## C15 PuRh2
DFT (r2SCAN) results
6d-projected local density of states at the Fermi level per eV per plutonium atom: 0.30
5f-projected local density of states at the Fermi level per eV per plutonium atom: 1.74
4d-projected local density of states at the Fermi level per eV per rhodium atom: 0.59

## ThIn (Pbcm, #57)
DFT (r2SCAN) results
bare Drude plasma energy: 1.87 eV
minimum unscreened ħω_p over polarizations: 1.27 eV
lowest-energy plasmon: 12.91 eV
−ε1/ε2 at 633 nm: 0.19
total solar absorptance of an opaque surface: 38 %
visible light transmittance of a 10 nm film: 19 %

## Zr6Rh5Au (Immm)
DFT (r2SCAN) results
⟨V_Bader⟩(Zr): 13.8 Å3
⟨V_Bader⟩(Rh): 22.2 Å3
⟨V_Bader⟩(Au): 24.1 Å3

## Ti4VIr3 (I4/mmm, #139)
DFT (r2SCAN) results
V-projected spin moment magnitude from a calculation with spin-orbit coupling: 0.39 μB

## FrAlSe2 (C2/c, #15)
r2SCAN+rVV10 results
heat of formation: -1.36 eV per atom

## RbMnBr2F (P4/mmm, #123)
r2SCAN+U+rVV10 shifted to the HSE06 gap results
zero-frequency electronic refractive index: 1.78
ion-clamped dielectric constant: 3.16
index of refraction n for 589 nm light: 1.81
long-wavelength Δn: 0.122
589 nm birefringence: 0.137
Abbe value: 34

## VWMo (Cm, #8)
DFT (r2SCAN) results
3d-projected local density of states at the Fermi level per eV per vanadium atom: 0.59
5d-projected local density of states at the Fermi level per eV per tungsten atom: 0.29
4d-projected local density of states at the Fermi level per eV per molybdenum atom: 0.30

## NaHg(SO4)F (C2/c)
DFT (r2SCAN) results
me* (DOS): 0.68 m₀
CB effective density of states at 300 K: 1.4e+19 per cm³
energy of the next conduction band above the lowest one: 1.80 eV
hole effective mass: 3.4 m₀
mdh*: 6.5 m₀
effective valence band density of states (300 K): 4.2e+20 per cm³

## alpha-NaNH2 (Fddd, #70)
DFT (r2SCAN) results
⟨V_Bader⟩(Na): 9.8 Å3
⟨V_Bader⟩(N): 23.3 Å3
⟨V_Bader⟩(H): 5.9 Å3

## V2WBr12 (C2/m)
r2SCAN+U+rVV10 results
mh* at 30° from [10−1]: 1.2 m₀
b-axis hole effective mass: 2.9 m₀
mh* at 4° from [101]: 3.0 m₀

## Sc2Pd2Al (Immm, #71)
DFT (r2SCAN) results
ρλ along the worst axis: 39.8 ×10⁻¹⁶ Ω m²

## CuC6N2H4SCl (Ima2, #46)
r2SCAN+rVV10 results
electron effective mass along c: 1.9 m₀
electron effective mass along the a axis: 2.9 m₀
me* along b: 15 m₀

## La5Ru3Ge2 (I213, #199)
DFT (r2SCAN) results
bare Drude plasma energy: 1.70 eV
lowest-energy plasmon: 11.51 eV
total solar absorptance of an opaque surface: 45 %
visible light transmittance of a 10 nm film: 19 %
average interband dielectric loss factor ε″ over the 800–2500 nm band: 33

## Mg4N2S (Cmcm, #63)
DFT (r2SCAN) results
hole eff. mass (a direction): 0.37 m₀
b-axis hole effective mass: 6.6 m₀
c-axis hole mass mh,c: 33 m₀

## pyrochlore Cd2Ru2O7
DFT (r2SCAN) results
energy separation to the next valence band of the same spin: 0.00 eV

## Ba2MnSe3 (Cmcm, #63)
r2SCAN+rVV10 results
energy separation to the next valence band of the same spin: 0.00 eV